DFT results

Calculations on neutral antisite platinum on the indium sublattice (Pt_In) (4-fold site) in monoclinic ScPtIn2 in C2/m (32-atom cell) with HISS yield an average DOS within approximately ±0.4 eV of the Fermi level of 0.414 states/eV per atom.
With OFR2, we obtain for a neutral barium vacancy (V_Ba) in tetragonal BaYIn2 in P4/mmm (32-atom cell) an average DOS within approximately ±0.4 eV of the Fermi level of 0.653 states/eV per atom.
Calculations on trigonal TlSbTeO6 in P312 with SevenNet-0 (machine-learned potential) yield an elastic stiffness coefficient c44 of 12.89 GPa, an isotropic Poisson ratio (VRH) of 0.297, a longitudinal wave speed cL in a polycrystal of 3.686 km/s, a shear sound speed (polycrystalline) of 1.980 km/s and a θD from the mean sound velocity of 254.8 K.
Calculations on Cs2KRbAs6 in Fmm2 with HSE (remark: doubtful) yield an average electron effective mass of 1.22 m₀.